First-principles data

hexagonal PdNi₅ (P6̄2m, hexagonal) by MS-B86bl => theoretical band gap 0.00 eV
cubic ZrCu₄Mg (F4̄3m, cubic) by r²SCAN => Poisson's ratio (Hill average) 0.294, longitudinal speed of sound in a polycrystal 5.413 km/s, transverse speed of sound in a polycrystal 2.924 km/s, elastic Debye temperature 400.1 K
cubic MnHg₃Se₄ (P4̄3m, cubic), (111) biaxial strain, ε = -0.5% by PBEsol+DMFT => largest lasting moment of a d shell in the paramagnet 4.483 μB, largest instantaneous moment of a d shell 4.529 μB
tetragonal PbCdF₄ (P4/mmm, tetragonal) by optPBE-vdW => hole mass (harmonic mean over directions) 2.410 m_e